Task: estimate the r2SCAN result for a molybdenum interstitial defect (Moᵢ) in ordered Sc₀.₁₂₅Al₀.₈₇₅N (Cm) (ordered phase of the alloy).
Answer: distance between Mo and its nearest neighbor N in the +5 charge state 1.81 Å, distance between Mo and its nearest neighbor N in the +3 charge state 2.12 Å, distance between Mo and its nearest neighbor N in the +2 charge state 2.15 Å, distance between Mo and its nearest neighbor N in the +1 charge state 2.26 Å and distance between Mo and its nearest neighbor N in the 0 charge state 2.20 Å

Q: What does HSE06 give for a molybdenum interstitial defect (Moᵢ) in h-BN?
A: The distance between Mo and its nearest neighbor N in the +2 charge state is 2.25 Å, the distance between Mo and its nearest neighbor N in the +1 charge state is 2.26 Å, the distance between Mo and its nearest neighbor B in the 0 charge state is 2.29 Å and the distance between Mo and its nearest neighbor B in the -2 charge state is 2.21 Å.

Q: What does HSE06 give for a molybdenum substitutional on indium (Mo_In) in ordered In₀.₁₂₅Al₀.₈₇₅N (Cm) (ordered phase of the alloy)?
A: The distance between Mo and its nearest neighbor N in the 0 charge state is 1.98 Å, the off-centre displacement of the Mo atom at charge 0 is 0.18 Å, the distance between Mo and its nearest neighbor N in the -1 charge state is 2.04 Å and the off-centre displacement of the Mo atom at charge -1 is 0.16 Å.